1. AgNiIn(100) surface (space group I4mm, tetragonal), 4.7-Å-thick slab: LDA surface energy σ 1.73 J/m^2
2. Pb4TeSSe2 (space group I4/mmm): r²SCAN effective mass of electrons 0.15 m_e
3. PdNi(001) surface (space group C2/m, monoclinic), 13.0-Å-thick slab: EAM (force field) surface energy σ 1.81 J/m^2
4. TlGaTeSe (space group Ima2): WC (remark: doubtful: the gap is so narrow that the bands may be inverted) effective mass of electrons 0.40 m_e